* W₃Nb₂Al (space group P4/mmm, no. 123): SCAN+rVV10 volume 16.1 Å³/atom
* ZnCd₃Se₄ (space group Amm2, no. 38): DFT (PBEsol) (remark: without LO-TO splitting) highest zone-center phonon frequency 195 cm-1
* gallium(III) nitride (space group P6₃/mmc, no. 194): DFT (r2SCAN) energy relative to the wurtzite structure 613.1 meV/atom
* FeTi (space group Cmmm, no. 65): DFT (PBEsol) net magnetic moment 0.19 μB/atom
* Ga₂Ag₂Ir₂TiHf (space group P4̄m2, no. 115), fixed HfTiIr₂Cu₂Ga₂ cell: r²SCAN+SOC density of states within about 0.2 eV of the Fermi level 0.608 states/eV per atom
* K₃Rb₅S₄ (space group Pm, no. 6): DFT (r2SCAN) static dielectric constant 8.4
* TiHfB₄ (space group Pmmm, no. 47): DFT (PBEsol) formation energy -1.08 eV/atom
* SnSiS₂Se₂ (space group C2, no. 5), fixed GeSiS₂Se₂ cell: DD-PBE0 calculated band gap 2.76 eV
* CSi3 (space group P-6m2), +0.75% biaxial strain in the (0001) plane: PET-OMat-S (machine-learned potential) (remark: without LO-TO splitting) highest zone-center phonon frequency 750 cm-1
* ZnTi₄ (space group I4/mmm, no. 139), -2.4% isotropic strain within the (100) plane: hybrid DFT (HSE06) lowest optical phonon at the zone centre (negative if imaginary) 154.9 cm⁻¹
* CV2 (space group P-3m1), +2.4% uniaxial strain along [11-20], other dimensions held: PET-MAD-S 1.6 (machine-learned potential) energy relative to the unstrained cell 8.147 meV/atom, uniaxial stress, positive in tension 10.05 GPa
* NiPt₂Fe (space group P4/mmm, no. 123): OFR2 calculated band gap 0.00 eV
* IrNb (space group P4/mmm, no. 123), under biaxial strain of +1.6% in the (110) plane, other dimensions fixed: DFT (PBEsol) density of states within about 0.2 eV of the Fermi level 0.852 states/eV per atom, mean Fermi velocity 5.991 10⁵ m/s, energy relative to the unstrained cell 14.79 meV/atom, mean in-plane stress, positive in tension 9.157 GPa
* γ-GaSe (space group R3m), -1% uniaxial strain along [1-100]: SevenNet-l3i5+D3(BJ) (machine-learned potential) (remark: without LO-TO splitting) highest zone-center phonon frequency 287 cm-1; vs experimental value: unstrained GaSe (γ, R3m): highest zone-centre phonon 307.4 cm⁻¹ (single crystal, 298 K, A1 mode, Raman scattering)
* GaAl₅InP₄Sb₃ (space group Cm, no. 8): hybrid DFT (HSE06) mean distance from Ga to its 4 nearest neighbours 2.491 Å, mean distance from Al to its 4 nearest neighbours 2.507 Å
* Ga₅Y₃O₄ (space group C2, no. 5): DFT (r2SCAN) volume 17.8 Å³/atom